Computed values

| Compound | Symmetry | Method | CBM effective mass [m_e] |
|---|---|---|---|
| AgIn4AlSe8 | P-42m | GGA-PBEsol | 0.10 |